Simulation summary

Cs2VOF5 [I4mm] by HSE06 → calculated smallest direct gap 4.934 eV
RbNaZnS2 [#15], sheared by +5.4% between the [010] and [100] axes by HSE06 → calculated smallest direct gap 3.388 eV